First-principles data

interstitial O in amorphous In-Ga-Zn oxide (In:Ga:Zn = 10:1:1), at a site where it rests at charge 0 as a peroxide ion, with O bonded to Ga at 1.87 Å, In at 2.24 Å, and O bonded to In at 2.21 Å, In at 2.30 Å, Fermi level at the conduction band minimum, against ½O2 by HSE (remark: a learned potential made the glass; not checked against measurements, and a related check on crystals missed; a single hole may be bound too weakly; one site in one model) -> ΔE$_{f}$ (charge -1) 1.32 eV